At the scalar-relativistic r²SCAN level, a single gas-phase pair of neutral Be and Ir atoms (lowest-energy state found, separate α and β spatial orbitals) shows a total spin squared ⟨S²⟩ at an interatomic distance of 1 Å of 0.75, a total spin squared ⟨S²⟩ at an interatomic distance of 1.1 Å of 0.75, a total spin squared ⟨S²⟩ at an interatomic distance of 1.2 Å of 0.77, a total spin squared ⟨S²⟩ at an interatomic distance of 1.3 Å of 0.79, a total spin squared ⟨S²⟩ at an interatomic distance of 1.4 Å of 0.81 and a total spin squared ⟨S²⟩ at an interatomic distance of 1.5 Å of 0.85.

At the scalar-relativistic r²SCAN level, a single gas-phase pair of neutral Mn and Tl atoms (lowest-energy state found, separate α and β spatial orbitals) shows a total spin squared ⟨S²⟩ at an interatomic distance of 0.3 Å of 2.00, a total spin squared ⟨S²⟩ at an interatomic distance of 0.35 Å of 0.00, a total spin squared ⟨S²⟩ at an interatomic distance of 0.4 Å of 0.00, a total spin squared ⟨S²⟩ at an interatomic distance of 0.45 Å of 0.00, a total spin squared ⟨S²⟩ at an interatomic distance of 0.5 Å of 0.46 and a total spin squared ⟨S²⟩ at an interatomic distance of 0.6 Å of 0.00.

According to scalar-relativistic r²SCAN, a single gas-phase pair of neutral H and Ge atoms (lowest-energy state found, separate α and β spatial orbitals) has a total spin squared ⟨S²⟩ at an interatomic distance of 0.25 Å of 3.75, a total spin squared ⟨S²⟩ at an interatomic distance of 0.3 Å of 3.75, a total spin squared ⟨S²⟩ at an interatomic distance of 0.35 Å of 3.75, a total spin squared ⟨S²⟩ at an interatomic distance of 0.4 Å of 3.75, a total spin squared ⟨S²⟩ at an interatomic distance of 0.45 Å of 3.75 and a total spin squared ⟨S²⟩ at an interatomic distance of 0.5 Å of 3.75.

According to scalar-relativistic r²SCAN, a single gas-phase pair of neutral O and Re atoms (lowest-energy state found, separate α and β spatial orbitals) has a total spin squared ⟨S²⟩ at an interatomic distance of 1.1 Å of 0.76, a total spin squared ⟨S²⟩ at an interatomic distance of 1.2 Å of 0.76, a total spin squared ⟨S²⟩ at an interatomic distance of 1.3 Å of 0.76, a total spin squared ⟨S²⟩ at an interatomic distance of 1.4 Å of 0.77 and a total spin squared ⟨S²⟩ at an interatomic distance of 1.5 Å of 0.78.

According to scalar-relativistic r²SCAN, a single gas-phase pair of neutral I and Pt atoms (lowest-energy state found, separate α and β spatial orbitals) has a total spin squared ⟨S²⟩ at an interatomic distance of 1.5 Å of 0.76, a total spin squared ⟨S²⟩ at an interatomic distance of 1.6 Å of 0.76, a total spin squared ⟨S²⟩ at an interatomic distance of 1.8 Å of 0.76, a total spin squared ⟨S²⟩ at an interatomic distance of 2 Å of 0.76 and a total spin squared ⟨S²⟩ at an interatomic distance of 2.2 Å of 0.77.

According to scalar-relativistic r²SCAN, a single gas-phase pair of neutral H and Mo atoms (lowest-energy state found, separate α and β spatial orbitals) has a total spin squared ⟨S²⟩ at an interatomic distance of 0.05 Å of 8.76, a total spin squared ⟨S²⟩ at an interatomic distance of 0.07 Å of 8.76, a total spin squared ⟨S²⟩ at an interatomic distance of 0.1 Å of 8.75, a total spin squared ⟨S²⟩ at an interatomic distance of 0.125 Å of 8.75, a total spin squared ⟨S²⟩ at an interatomic distance of 0.15 Å of 8.75 and a total spin squared ⟨S²⟩ at an interatomic distance of 0.2 Å of 8.75.

According to scalar-relativistic r²SCAN, a single gas-phase pair of neutral Ni and Ga atoms (lowest-energy state found, separate α and β spatial orbitals) has a total spin squared ⟨S²⟩ at an interatomic distance of 1.2 Å of 0.76, a total spin squared ⟨S²⟩ at an interatomic distance of 1.3 Å of 0.76, a total spin squared ⟨S²⟩ at an interatomic distance of 1.4 Å of 0.76, a total spin squared ⟨S²⟩ at an interatomic distance of 1.5 Å of 0.76, a total spin squared ⟨S²⟩ at an interatomic distance of 1.6 Å of 0.76 and a total spin squared ⟨S²⟩ at an interatomic distance of 1.8 Å of 0.76.

According to scalar-relativistic r²SCAN, a single gas-phase pair of neutral Ni and Xe atoms (lowest-energy state found, separate α and β spatial orbitals) has a total spin squared ⟨S²⟩ at an interatomic distance of 2.2 Å of 2.01, a total spin squared ⟨S²⟩ at an interatomic distance of 2.4 Å of 2.01, a total spin squared ⟨S²⟩ at an interatomic distance of 2.6 Å of 2.01 and a total spin squared ⟨S²⟩ at an interatomic distance of 2.8 Å of 2.01.

At the scalar-relativistic r²SCAN level, an isolated pair of neutral Li and Pt atoms (lowest electronic state found, spin-unrestricted) shows a total spin squared ⟨S²⟩ at an interatomic distance of 1.5 Å of 0.75, a total spin squared ⟨S²⟩ at an interatomic distance of 1.6 Å of 0.76 and a total spin squared ⟨S²⟩ at an interatomic distance of 1.8 Å of 0.76.

According to scalar-relativistic r²SCAN, a single gas-phase pair of neutral Na and Ar atoms (lowest-energy state found, separate α and β spatial orbitals) has a total spin squared ⟨S²⟩ at an interatomic distance of 0.125 Å of 0.75, a total spin squared ⟨S²⟩ at an interatomic distance of 0.15 Å of 0.75, a total spin squared ⟨S²⟩ at an interatomic distance of 0.2 Å of 0.75, a total spin squared ⟨S²⟩ at an interatomic distance of 0.25 Å of 0.75, a total spin squared ⟨S²⟩ at an interatomic distance of 0.3 Å of 1.15 and a total spin squared ⟨S²⟩ at an interatomic distance of 0.35 Å of 3.76.

According to scalar-relativistic r²SCAN, a single gas-phase pair of neutral F and Na atoms (lowest-energy state found, separate α and β spatial orbitals) has a total spin squared ⟨S²⟩ at an interatomic distance of 0.1 Å of 2.00, a total spin squared ⟨S²⟩ at an interatomic distance of 0.125 Å of 0.34, a total spin squared ⟨S²⟩ at an interatomic distance of 0.15 Å of 0.00, a total spin squared ⟨S²⟩ at an interatomic distance of 0.2 Å of 0.00, a total spin squared ⟨S²⟩ at an interatomic distance of 0.25 Å of 0.87 and a total spin squared ⟨S²⟩ at an interatomic distance of 0.3 Å of 6.00.

According to scalar-relativistic r²SCAN, a single gas-phase pair of neutral Ti and Lu atoms (lowest-energy state found, separate α and β spatial orbitals) has a total spin squared ⟨S²⟩ at an interatomic distance of 2.2 Å of 8.82.

At the scalar-relativistic r²SCAN level, the P + P system (two neutral atoms in free space) (lowest-energy state found, separate α and β spatial orbitals) shows a total spin squared ⟨S²⟩ at an interatomic distance of 1.5 Å of 0.00, a total spin squared ⟨S²⟩ at an interatomic distance of 1.6 Å of 0.00 and a total spin squared ⟨S²⟩ at an interatomic distance of 1.8 Å of 0.00.

At the scalar-relativistic r²SCAN level, a single gas-phase pair of neutral O and In atoms (lowest-energy state found, separate α and β spatial orbitals) shows a total spin squared ⟨S²⟩ at an interatomic distance of 1.8 Å of 0.76.

According to scalar-relativistic r²SCAN, the Na + Na system (two neutral atoms in free space) (lowest-energy state found, separate α and β spatial orbitals) has a total spin squared ⟨S²⟩ at an interatomic distance of 1.4 Å of 0.00, a total spin squared ⟨S²⟩ at an interatomic distance of 1.5 Å of 0.00, a total spin squared ⟨S²⟩ at an interatomic distance of 1.6 Å of 0.00, a total spin squared ⟨S²⟩ at an interatomic distance of 1.8 Å of 0.00, a total spin squared ⟨S²⟩ at an interatomic distance of 2 Å of 0.00 and a total spin squared ⟨S²⟩ at an interatomic distance of 2.2 Å of 0.00.

According to scalar-relativistic r²SCAN, an isolated pair of neutral N and Lu atoms (lowest electronic state found, spin-unrestricted) has a total spin squared ⟨S²⟩ at an interatomic distance of 0.5 Å of 2.01, a total spin squared ⟨S²⟩ at an interatomic distance of 0.6 Å of 2.00, a total spin squared ⟨S²⟩ at an interatomic distance of 0.7 Å of 2.00, a total spin squared ⟨S²⟩ at an interatomic distance of 0.8 Å of 0.00, a total spin squared ⟨S²⟩ at an interatomic distance of 0.9 Å of 0.00 and a total spin squared ⟨S²⟩ at an interatomic distance of 1 Å of 0.38.

At the scalar-relativistic r²SCAN level, a single gas-phase pair of neutral Na and Sr atoms (lowest-energy state found, separate α and β spatial orbitals) shows a total spin squared ⟨S²⟩ at an interatomic distance of 1.1 Å of 0.83, a total spin squared ⟨S²⟩ at an interatomic distance of 1.2 Å of 0.83, a total spin squared ⟨S²⟩ at an interatomic distance of 1.3 Å of 0.83, a total spin squared ⟨S²⟩ at an interatomic distance of 1.4 Å of 0.93, a total spin squared ⟨S²⟩ at an interatomic distance of 1.5 Å of 0.91 and a total spin squared ⟨S²⟩ at an interatomic distance of 1.6 Å of 0.90.

At the scalar-relativistic r²SCAN level, a single gas-phase pair of neutral Co and La atoms (lowest-energy state found, separate α and β spatial orbitals) shows a total spin squared ⟨S²⟩ at an interatomic distance of 1.3 Å of 0.17, a total spin squared ⟨S²⟩ at an interatomic distance of 1.4 Å of 0.25, a total spin squared ⟨S²⟩ at an interatomic distance of 1.5 Å of 0.29, a total spin squared ⟨S²⟩ at an interatomic distance of 1.6 Å of 0.28, a total spin squared ⟨S²⟩ at an interatomic distance of 1.8 Å of 0.18 and a total spin squared ⟨S²⟩ at an interatomic distance of 2 Å of 0.09.

At the scalar-relativistic r²SCAN level, a single gas-phase pair of neutral Al and Sc atoms (lowest-energy state found, separate α and β spatial orbitals) shows a total spin squared ⟨S²⟩ at an interatomic distance of 1 Å of 6.11, a total spin squared ⟨S²⟩ at an interatomic distance of 1.1 Å of 2.45, a total spin squared ⟨S²⟩ at an interatomic distance of 1.2 Å of 0.00, a total spin squared ⟨S²⟩ at an interatomic distance of 1.3 Å of 0.00, a total spin squared ⟨S²⟩ at an interatomic distance of 1.4 Å of 0.00 and a total spin squared ⟨S²⟩ at an interatomic distance of 1.5 Å of 0.00.

According to scalar-relativistic r²SCAN, a single gas-phase pair of neutral Ni and Ta atoms (lowest-energy state found, separate α and β spatial orbitals) has a total spin squared ⟨S²⟩ at an interatomic distance of 0.35 Å of 3.76, a total spin squared ⟨S²⟩ at an interatomic distance of 0.4 Å of 3.84, a total spin squared ⟨S²⟩ at an interatomic distance of 0.45 Å of 3.76, a total spin squared ⟨S²⟩ at an interatomic distance of 0.5 Å of 3.76, a total spin squared ⟨S²⟩ at an interatomic distance of 0.6 Å of 8.75 and a total spin squared ⟨S²⟩ at an interatomic distance of 0.7 Å of 8.75.

At the scalar-relativistic r²SCAN level, a single gas-phase pair of neutral S and K atoms (lowest-energy state found, separate α and β spatial orbitals) shows a total spin squared ⟨S²⟩ at an interatomic distance of 1.6 Å of 0.75, a total spin squared ⟨S²⟩ at an interatomic distance of 1.8 Å of 0.76, a total spin squared ⟨S²⟩ at an interatomic distance of 2 Å of 0.76 and a total spin squared ⟨S²⟩ at an interatomic distance of 2.2 Å of 0.76.

At the scalar-relativistic r²SCAN level, a single gas-phase pair of neutral Br and Os atoms (lowest-energy state found, separate α and β spatial orbitals) shows a total spin squared ⟨S²⟩ at an interatomic distance of 0.35 Å of 0.77, a total spin squared ⟨S²⟩ at an interatomic distance of 0.4 Å of 0.77, a total spin squared ⟨S²⟩ at an interatomic distance of 0.45 Å of 0.77, a total spin squared ⟨S²⟩ at an interatomic distance of 0.5 Å of 0.77, a total spin squared ⟨S²⟩ at an interatomic distance of 0.6 Å of 0.76 and a total spin squared ⟨S²⟩ at an interatomic distance of 0.7 Å of 0.76.

According to scalar-relativistic r²SCAN, an isolated pair of neutral Br and Y atoms (lowest electronic state found, spin-unrestricted) has a total spin squared ⟨S²⟩ at an interatomic distance of 1.3 Å of 6.01, a total spin squared ⟨S²⟩ at an interatomic distance of 1.4 Å of 2.01, a total spin squared ⟨S²⟩ at an interatomic distance of 1.5 Å of 0.00, a total spin squared ⟨S²⟩ at an interatomic distance of 1.6 Å of 0.00, a total spin squared ⟨S²⟩ at an interatomic distance of 1.8 Å of 0.00 and a total spin squared ⟨S²⟩ at an interatomic distance of 2 Å of 0.00.

According to scalar-relativistic r²SCAN, a single gas-phase pair of neutral O and Sr atoms (lowest-energy state found, separate α and β spatial orbitals) has a total spin squared ⟨S²⟩ at an interatomic distance of 0.45 Å of 0.00, a total spin squared ⟨S²⟩ at an interatomic distance of 0.5 Å of 2.01, a total spin squared ⟨S²⟩ at an interatomic distance of 0.6 Å of 0.00, a total spin squared ⟨S²⟩ at an interatomic distance of 0.7 Å of 0.00, a total spin squared ⟨S²⟩ at an interatomic distance of 0.8 Å of 0.00 and a total spin squared ⟨S²⟩ at an interatomic distance of 0.9 Å of 0.00.

According to scalar-relativistic r²SCAN, a single gas-phase pair of neutral B and Ca atoms (lowest-energy state found, separate α and β spatial orbitals) has a total spin squared ⟨S²⟩ at an interatomic distance of 0.1 Å of 0.76, a total spin squared ⟨S²⟩ at an interatomic distance of 0.125 Å of 0.75, a total spin squared ⟨S²⟩ at an interatomic distance of 0.15 Å of 0.75, a total spin squared ⟨S²⟩ at an interatomic distance of 0.2 Å of 0.75, a total spin squared ⟨S²⟩ at an interatomic distance of 0.25 Å of 0.75 and a total spin squared ⟨S²⟩ at an interatomic distance of 0.3 Å of 0.75.

According to scalar-relativistic r²SCAN, the La + La system (two neutral atoms in free space) (lowest-energy state found, separate α and β spatial orbitals) has a total spin squared ⟨S²⟩ at an interatomic distance of 0.35 Å of 2.01, a total spin squared ⟨S²⟩ at an interatomic distance of 0.4 Å of 6.01, a total spin squared ⟨S²⟩ at an interatomic distance of 0.45 Å of 0.00, a total spin squared ⟨S²⟩ at an interatomic distance of 0.5 Å of 0.00, a total spin squared ⟨S²⟩ at an interatomic distance of 0.6 Å of 0.00 and a total spin squared ⟨S²⟩ at an interatomic distance of 0.7 Å of 2.00.

According to scalar-relativistic r²SCAN, a single gas-phase pair of neutral N and O atoms (lowest-energy state found, separate α and β spatial orbitals) has a total spin squared ⟨S²⟩ at an interatomic distance of 0.05 Å of 0.76, a total spin squared ⟨S²⟩ at an interatomic distance of 0.07 Å of 0.76, a total spin squared ⟨S²⟩ at an interatomic distance of 0.1 Å of 0.77, a total spin squared ⟨S²⟩ at an interatomic distance of 0.125 Å of 0.77, a total spin squared ⟨S²⟩ at an interatomic distance of 0.15 Å of 3.75 and a total spin squared ⟨S²⟩ at an interatomic distance of 0.2 Å of 3.75.

According to scalar-relativistic r²SCAN, an isolated pair of neutral Se and I atoms (lowest electronic state found, spin-unrestricted) has a total spin squared ⟨S²⟩ at an interatomic distance of 2.2 Å of 0.76 and a total spin squared ⟨S²⟩ at an interatomic distance of 2.4 Å of 0.76.

According to scalar-relativistic r²SCAN, a single gas-phase pair of neutral Li and Sc atoms (lowest-energy state found, separate α and β spatial orbitals) has a total spin squared ⟨S²⟩ at an interatomic distance of 0.07 Å of 12, a total spin squared ⟨S²⟩ at an interatomic distance of 0.1 Å of 6.00, a total spin squared ⟨S²⟩ at an interatomic distance of 0.125 Å of 6.00, a total spin squared ⟨S²⟩ at an interatomic distance of 0.15 Å of 6.00, a total spin squared ⟨S²⟩ at an interatomic distance of 0.2 Å of 2.00 and a total spin squared ⟨S²⟩ at an interatomic distance of 0.25 Å of 2.00.

According to scalar-relativistic r²SCAN, the Co + Co system (two neutral atoms in free space) (lowest-energy state found, separate α and β spatial orbitals) has a total spin squared ⟨S²⟩ at an interatomic distance of 0.25 Å of 2.01, a total spin squared ⟨S²⟩ at an interatomic distance of 0.3 Å of 6.00, a total spin squared ⟨S²⟩ at an interatomic distance of 0.35 Å of 2.01, a total spin squared ⟨S²⟩ at an interatomic distance of 0.4 Å of 2.01, a total spin squared ⟨S²⟩ at an interatomic distance of 0.45 Å of 2.00 and a total spin squared ⟨S²⟩ at an interatomic distance of 0.5 Å of 2.71.

At the scalar-relativistic r²SCAN level, a single gas-phase pair of neutral Li and Ga atoms (lowest-energy state found, separate α and β spatial orbitals) shows a total spin squared ⟨S²⟩ at an interatomic distance of 0.07 Å of 2.01, a total spin squared ⟨S²⟩ at an interatomic distance of 0.1 Å of 2.01, a total spin squared ⟨S²⟩ at an interatomic distance of 0.125 Å of 2.01, a total spin squared ⟨S²⟩ at an interatomic distance of 0.15 Å of 2.01, a total spin squared ⟨S²⟩ at an interatomic distance of 0.2 Å of 2.01 and a total spin squared ⟨S²⟩ at an interatomic distance of 0.25 Å of 2.01.

At the scalar-relativistic r²SCAN level, a single gas-phase pair of neutral Br and Mo atoms (lowest-energy state found, separate α and β spatial orbitals) shows a total spin squared ⟨S²⟩ at an interatomic distance of 1.3 Å of 0.75, a total spin squared ⟨S²⟩ at an interatomic distance of 1.4 Å of 0.75, a total spin squared ⟨S²⟩ at an interatomic distance of 1.5 Å of 8.76, a total spin squared ⟨S²⟩ at an interatomic distance of 1.6 Å of 8.76, a total spin squared ⟨S²⟩ at an interatomic distance of 1.8 Å of 8.76 and a total spin squared ⟨S²⟩ at an interatomic distance of 2 Å of 8.76.